[DFT-r2SCAN] La2RhGe (#11): C46 = 3.1 GPa
[r²SCAN+rVV10] CaLa4As5 (Immm): C11 = 106 GPa, C12 = 29.2 GPa, C13 = 61.9 GPa, C22 = 140 GPa, C23 = 30.6 GPa, C33 = 100 GPa